{"compound": "amorphous InGaZnO₄ with a low mass density of 5.53 g cm⁻³", "system": "O atom (bonded to 1 In, 1 Ga and 1 Zn; 3.77 Å from the defect) at interstitial H (charge -1; as a hydroxyl; nearest metals Zn at 2.4 Å, Ga at 2.4 Å, Ga at 2.5 Å, Ga at 2.6 Å and In at 2.7 Å)", "method": "r2SCAN", "remark": "not checked against measurements; a learned potential made the glass; metals trap two of the electrons, and in HSE06 such forms are almost never as stable as charge +1; includes a lasting rearrangement of the glass; without the cell's charged background, about 0.2 eV higher per unit of positive charge; with the core hole its sign may differ", "initial-state oxygen 1s core-electron binding energy minus its mean value in the film without defects [eV]": 0.07, "defect-induced initial-state shift in the O 1s binding energy of the same atom [eV]": -0.06}
{"compound": "amorphous Ga-Zn-O with Ga:Zn = 1:5", "system": "Zn atom (bonded to 4 O; 3.47 Å from the defect) (the lower in coupling of 2 such) at an O vacancy (charge +2; the missing O was bonded to 4 Zn; nearest metals Zn at 2.1 Å, Zn at 2.3 Å, Zn at 2.3 Å, Zn at 2.4 Å and Zn at 2.9 Å)", "method": "HSE06 on r2SCAN geometries", "remark": "such values missed their lab check; a learned potential made the glass", "C_Q(⁶⁷Zn) [MHz]": -18.5}
{"compound": "wurtzite-type Al₀.₇₅Sc₀.₂₅N substituted with zinc on 12.5% of the cation sites and compensating nitrogen vacancies on 4.17% of the nitrogen sites", "system": "stress-free, one quasi-random Al30Sc12Zn6N46 cell", "method": "r2SCAN+rVV10", "remark": "this method missed its lab check", "ε∞ perpendicular to c": 5.12, "extraordinary component of the high-frequency dielectric tensor, E ∥ c": 5.40}
{"compound": "reaction [NbOF(OH)₂(H₂O)₂](aq) ⇌ [NbOF(OH)₃(H₂O)]⁻(aq) + H⁺(aq)", "method": "LC-ωPBE-D3(BJ)/SMD//B3LYP-D4 with no outer waters and a literature proton hydration energy", "remark": "the same calculation in ωB97M-V/SMD missed its lab check; the method's mean absolute error on like measurements is 4.1 log units", "negative base-10 logarithm of the acid dissociation constant at 25 °C": 7.0}
{"compound": "amorphous In-Ga-Zn oxide (In:Ga:Zn = 2:1:1)", "system": "In atom (with a share of the trapped electrons; neighbours O at 2.09, 2.12, 2.19 and 2.53 Å; nearest metal In at 2.93 Å; 4.32 Å from the defect) at interstitial H (charge -1; as a hydroxyl; nearest metals Ga at 2.5 Å, Ga at 2.6 Å, In at 2.7 Å, In at 2.7 Å and In at 2.8 Å)", "method": "r2SCAN", "remark": "a learned potential made the glass; metals trap two of the electrons, and in HSE06 such forms are almost never as stable as charge +1; includes a lasting rearrangement of the glass", "ns(defect) − ns(no defect) within the same atom's sphere": 0.07}
{"compound": "clean RuAl(110)", "system": "C atom (bonded to 3 H and S) of intact adsorbed MeSH, coverage 1.00 per nm²", "method": "r2SCAN ΔSCF on r2SCAN+rVV10 geometries", "remark": "not checked against measurements; at best metastable, as a reacted form is lower", "core-level C 1s binding-energy shift (relative to C bonded to 3 H and S in gaseous MeSH, after adding the adsorbate-free surface's work function) [eV]": -1.84, "initial-state part of the C 1s shift (relative to C bonded to 3 H and S in gaseous MeSH, after adding the adsorbate-free surface's work function) [eV]": 1.11, "final-state (screening) part of the C 1s shift (relative to C bonded to 3 H and S in gaseous MeSH, after adding the adsorbate-free surface's work function) [eV]": -2.95}
{"compound": "Pbcn GeO₂ (001) slab model (α-PbO₂ prototype, 2 cation layers, no substrate)", "system": "indexed on a 4.3 × 5.3 × 4.8 Å cell, bare", "method": "r2SCAN+rVV10", "remark": "not checked against measurements; the film left that phase as it relaxed, and what it became depends on the search", "average bond distance in metal layer 1 counting inward from the surface (mean of top and bottom) [Å]": 1.754}
{"compound": "bare C54-TiSi2(001)", "system": "surface Ti atom (bonded to 8 Si, and to C of the adsorbate; level with the adsorbate-free surface's top heavy atom; one of 2 alike) beside intact adsorbed C2H4, coverage 0.64 per nm²", "method": "r2SCAN ΔSCF on r2SCAN+rVV10 geometries", "remark": "its lab check passed, but had no case like this; the thin slab distorts; the surface is metastable, as it has a lower form", "XPS chemical shift of Ti 2p3/2 from the substrate component [eV]": 0.39, "initial-state contribution to the substrate-referenced titanium 2p3/2 binding-energy shift [eV]": 0.73, "final-state (screening) contribution to the Ti 2p3/2 binding energy shift from the substrate line [eV]": -0.34}
{"compound": "an isolated pair of neutral Ne and In atoms", "system": "lowest electronic state found, classical scattering by the repulsive part of the potential, by centre-of-mass energy", "method": "scalar-relativistic Hartree-Fock", "remark": "not checked against measurements", "transport cross section at 100 eV [Å²]": 3.48, "transport cross section at 300 eV [Å²]": 2.04, "transport cross section at 1000 eV [Å²]": 0.996, "transport cross section at 3000 eV [Å²]": 0.467}
{"compound": "•C≡C3 dangling-bond defect centered on a top-layer Si site near the SiO₂/4H-SiC{0001} interface (model 4)", "system": "0.9 Å into the 4H-SiC from interface 1, the Si face, (0001), of 4H-SiC against SiO2, total charge 0, reaction: C• + HF → C-F + H", "method": "HISS", "remark": "one path at one site in one model; not checked against measurements", "forward reaction barrier [eV]": 2.89, "reverse activation energy [eV]": 1.17, "reaction energy, ΔE [eV]": 1.73}
{"compound": "HfO2", "space_group": "Pca21", "system": "vacancy of O next to a vacancy of O, in its lowest form at each charge", "method": "r2SCAN", "remark": "not checked against measurements", "defect relaxation volume in charge state -2 at EF = E_VBM [Å³]": -0.2, "relaxation volume for q = -2, EF at the CBM [Å³]": -3.8, "rate of change of the formation energy with equibiaxial tensile strain in (001), charge -2, Fermi level at the top of the valence band [meV/%]": 55, "formation energy change per unit tensile strain under [100] uniaxial stress, q = -2, EF at the valence band maximum [meV/%]": 89}
{"compound": "clean Ru(0001) surface", "system": "reaction [C4H11O3P]* + Ru(chd)(CO)3 → [C4H11O3P]Ru(chd)(CO)2* + CO (Ru(chd)(CO)3 = tricarbonyl(1,3-cyclohexadiene)ruthenium) at a full inhibitor layer of butylphosphonic acid (bound by BuPO3H2 → PC4H10O3* + ½ H2; 5.7 per nm²), 1.57 nm² cell, gas at 10 Pa", "method": "transition-state theory on optB88-vdW//r2SCAN+rVV10", "remark": "not checked against measurements; from a constrained structure, not a true saddle; the final products' energy is unknown; the reference layer relaxed to a lower form; with estimated vibrations", "log10 of the net turnover frequency in s⁻¹ at 150 °C, neglecting competing reactions": -88.2, "log10 of the net turnover frequency in s⁻¹ at 250 °C, neglecting competing reactions": -72.1, "log10 of the net turnover frequency in s⁻¹ at 350 °C, neglecting competing reactions": -61.1}
{"compound": "gas-phase dissociative electron attachment e⁻ + CH2=C=CH2 → CH2C≡CH + H⁻", "system": "parent molecule: allene", "method": "CCSD(T)//ωB97X-D3(BJ)", "remark": "not checked against measurements", "thermochemical onset at 0 K [eV]": 3.12}
{"compound": "Ir(111): BHOC(CF₃)(CHC(CF₃)(O))* -> BOC(CF₃)(CHC(CF₃)(O))* + H*", "method": "RPBE//rev-vdW-DF2", "remark": "not checked against measurements", "ΔE of reaction with adsorbates at infinite separation [eV]": -0.47}
{"compound": "PbHgSr", "space_group": "P6₃mc, #186", "system": "r2SCAN structure", "method": "r2SCAN + spin-orbit coupling + Boltzmann transport with a constant mean free path", "remark": "the same calculation in r2SCAN missed its lab check", "apparent carrier density 1/(e·abs(⟨RH⟩)) at 295 K [×10²² cm⁻³]": 0.104, "Hall mobility μH at 295 K per nanometer of mean free path [cm²/Vs]": 7.31}
{"compound": "α-cristobalite SiO2(101) with 4.9 single silanols per nm²", "system": "etch step (*O)3TiF + HF(g) + H2O(g) → (*O)2TiF2···*OH + H2O(g) (HF adding across the Ti-O back bond, with H2O as the proton's relay; Ti in place of the reacting Si atom), 1.63 nm² cell", "method": "HSE06-D3(BJ)//r2SCAN+rVV10 with a CCSD(T) cluster correction", "remark": "r2SCAN+rVV10 missed its lab check on barriers; a lower adsorbed state, with the proton already passed, may exist", "activation energy from the adsorbed state [eV]": 0.28}
{"compound": "an extra Mo atom in amorphous Si2N2O", "system": "charge +1, Fermi level at mid-gap, mean over cells' lowest sites", "method": "DD-PBE0 on r2SCAN geometries", "remark": "not checked against measurements; a learned potential made the glass; the guest binds to a flaw of the glass in some cells; the glass settled further in some cells", "solution energy relative to a free molybdenum atom [eV]": -2.36}
{"compound": "W + Tl system (two neutral atoms in free space)", "system": "lowest electronic state found, classical scattering by the repulsive part of the potential, by centre-of-mass energy", "method": "scalar-relativistic MP2", "remark": "not checked against measurements; less sure, as one determinant describes the pair poorly", "transport cross section at 100 eV [Å²]": 5.89, "transport cross section at 300 eV [Å²]": 3.84}
{"compound": "anatase TiO₂(101) fluorinated to 10.3 F per nm²", "system": "reaction Ti* + 4 F* + 3 SiCl4(g) → Ti vacancy + TiFCl3(g) + 3 SiFCl3(g) at a top Ti atom (originally bonded to 4 O and 2 F), 1.16 nm² cell", "method": "RPBE//r2SCAN+rVV10", "remark": "r2SCAN+rVV10 missed its lab check on which materials etch", "overall reaction energy per atom removed [eV]": 0.55}
{"compound": "the gas-phase dissociation FeCl(CO)4⁺ → Fe(CO)4 + Cl⁺", "method": "ωB97M-V//ωB97X-D3(BJ)", "remark": "not checked against measurements; far from the other functionals; a ground state's spin is unsure", "dissociation energy at 0 K [eV]": 8.31}
{"compound": "Si(110) surface covered with adsorbed hydrogen", "system": "reaction SiHCl(g) + H* → SiH2Cl* (insertion in a surface bond) at a surface Si atom, 1.25 nm² cell", "method": "r2SCAN+rVV10", "r(Si-Si), bond formed, in the product geometry [Å]": 2.36, "formed Si-H bond length in the final state (FS) [Å]": 1.48}
{"compound": "*Al(CH₃O)Cl → *Al(CH₃O) + *Cl on Al₃Ta(110) (Al-terminated)", "method": "RPBE//rev-vdW-DF2", "remark": "this method puts whole depositions too far uphill", "ΔE of reaction with adsorbates at infinite separation [eV]": 0.82}
{"compound": "beta-gallium oxide", "space_group": "C2/m, #12", "system": "C at an interstitial site, net spin 1 μB at charge +3 and 0 μB at charge +2, in a metastable form at charge +2", "method": "r2SCAN", "remark": "one charge is never the lowest (negative U); one vibration describes it poorly; the host also self-traps holes; such barriers missed their lab check, and real ones can be far lower", "classical hole-capture energy barrier from the crossing of the configuration-coordinate curves, initial charge +2 [eV]": 0.07}
{"compound": "amorphous Al₂O₃ with 7.2×10¹⁴ OH/cm²", "system": "reaction [C2H3O2]* + AlMe2(OiPr) → Me* + [C2H3O2]AlMe(OiPr)* (AlMe2(OiPr) = isopropoxodimethylaluminium) at a full inhibitor layer of acetic acid (bound by AcOH + OH* → C2H3O2* + H2O; 5.4 per nm²), 1.11 nm² cell", "method": "r2SCAN+rVV10", "remark": "one patch of a glass that a learned potential made; the reference layer relaxed to a lower form; the slab has a lower form", "qB(reacting O, TS) from Bader charge analysis [e]": -1.32, "qB(reacting C, TS) from Bader charge analysis [e]": -0.79}